Simulation summary

Q: What does r2SCAN give for the V_N^{0} defect (site 2 of 5) in Al5InN5As (space group P3m1) (36-site supercell)?
A: The mean radial shift ⟨Δr⟩ of the defect's first neighbours (negative if inward) is 0.010 Å and the maximum host-atom displacement Δr_max is 0.108 Å.

Q: What does r2SCAN give for a slab cut parallel to the (0001) plane of ZnPt6La2 (~12 Å thick, indexed on the ordered crystal's axes, outermost Pt replaced by Pd)?
A: The N(E) within ~0.2 eV of E_F is 0.190 states/eV per atom.

Q: What does PBEsol give for Cd2Mg4YLa (space group P4/mmm)?
A: The transverse sound velocity v_t of the polycrystalline aggregate is 2.391 km s⁻¹ and the elastic Debye temperature θ_D is 276.7 K.

Task: estimate the LDA+U result for an atomically thin sheet of CrSnInF6 (space group P3) (N = 2 layers).
Answer: magnetic moment per atom 0.33 μB per atom

Task: estimate the LDA result for the Bi_As defect in In2CaAs2O7 (space group R32) (1 out of 6) (remark: doubtful: it includes the strain energy of another functional's geometry).
Answer: ΔE_sub -0.22 eV

Q: What does PBEsol give for the (010) face of nickel sulfarsenide (NiAsS) (space group Pca21) (thickness t = 11.2 Å) (remark: doubtful: a label or description may not fit the structure that was computed)?
A: The work function is 4.88 eV.

Q: What does r2SCAN give for SrMg2Pd (space group Cmcm)?
A: The N(E) within ~0.4 eV of E_F is 0.527 states/eV per atom.

Q: What does SevenNet-0 (machine-learned potential) give for an AlCoLa(010) slab (space group C2/m) (thickness t = 8.9 Å)?
A: The surface energy is 1.29 J/m^2.

Q: What does r2SCAN give for Co3MnLa2As4 (space group P-4m2) (remark: not the ground state)?
A: The cell length a is 4.212 Å and the lattice parameter c is 9.914 Å.

Task: estimate the PET-OMAD-S (machine-learned potential) result for the V_Al^{0} defect (next to 9 Al, 1 Ni and 1 Ru) in Al12NiRu (space group Amm2) (28-atom simulation cell, with respect to the elemental phases) (remark: doubtful: a label or description may not fit the structure that was computed).
Answer: energy of formation -0.07 eV

Task: estimate the r2SCAN result for the P_O defect (1-fold site) in silver orthoarsenate (Ag3AsO4) (space group R3c) (1 out of 16).
Answer: cell length a 8.671 Å, lattice parameter c 10.93 Å, mean distance between the dopant and the closest atom 2.274 Å and change in cell volume per atom 2.510 %

Task: estimate the r2SCAN+rVV10 result for an Al2Ag2Co(100) slab (space group I4mm) (thickness t = 11.8 Å).
Answer: calculated VBM–CBM gap 0.00 eV